A Ga atom (neighbours O at 1.81, 1.81 and 1.90 Å; H at 1.59 Å; nearest metal Zn at 3.11 Å; 1.59 Å from the defect) at an O vacancy holding one H (charge +1; as H on metal; the missing O was bonded to 3 Ga; nearest metals Ga at 1.8 Å, Ga at 2.0 Å, Ga at 2.1 Å, Ga at 2.8 Å and Ga at 3.4 Å) in amorphous In-Ga-Zn oxide (In:Ga:Zn = 1:4:1) was studied in DFT-r2SCAN (remark: such values missed their lab check; a learned potential made the glass), where its ⁷¹Ga NMR quadrupolar coupling parameter C_Q equals 19.7 MHz and its electric-field-gradient (EFG) asymmetry η equals 0.31.

Within HISS, substitutional N at the O site in a-InGaZnO with In:Ga:Zn = 1:1:2 (fourfold-coordinated O site, originally 1.92 Å from Ga, 1.94 and 2.03 Å from two Zn, 2.20 Å from In) (remark: a learned potential made the glass; not checked against measurements, and a related check on crystals missed; a single hole may be bound too weakly; one site in one model) is found to have a (+1/0) thermodynamic transition level below the conduction band edge of 1.52 eV, a (0/-1) thermodynamic transition level below the conduction band edge of 1.47 eV, a (+1/0) thermodynamic transition level above the valence band edge of 1.86 eV and a (0/-1) thermodynamic transition level above the valence band edge of 1.90 eV.

ClF3 on clean Rh(111) (coverage 1.01 per nm², reacted: split into Cl (on Rh) and 3 × F (on Rh), 3 Cl-F bonds opened) was studied in r2SCAN+rVV10, where its E_ads,nl (nonlocal dispersion part of the adsorption energy) equals -0.43 eV.

Within r2SCAN+rVV10, one Ca atom on free-standing monolayer h-BN with a 21.8° tilt boundary of pentagons and heptagons, with N-N bonds (remark: this method missed its lab check) is found to have a binding energy at the most stable site, relative to the free atom (positive = bound) of 2.37 eV, a saddle-point energy for passing through, measured from the free-atom limit of 1.79 eV, a relative energy of the deepest site (zero: Ca atom in its bulk) of -0.13 eV, a transition-state energy of through-layer migration, bulk calcium as reference of 4.02 eV, an energy at the most stable site relative to an adatom on the pristine sheet of -2.18 eV and a transition-state energy for passing through the sheet, relative to an adatom on the pristine sheet of 1.98 eV.